SrP7 [P2_1/c], (001) surface plane, terminated by P over Sr, from the bulk band edges
functional: HSE06
ionization potential: 4.77 eV

Ba4CaB3N6 [Im-3m], (110) surface plane, terminated by Ba2CaBN2 over 2 N
functional: r²SCAN
E_vac − E_F: 2.56 eV

BaSO4 [Pnma], (100) surface plane, terminated by O (out of 3 O) over S, 2 O (out of 3 O), BaO, BaO and 3 O, from the bulk band edges
functional: r²SCAN
ionization potential: 8.68 eV

MgMnGa2O6 [R3], (10-17) surface plane, terminated by O over Ga (out of MgGa), O and GaO, from the bulk band edges
functional: HSE06
ionization potential: 8.79 eV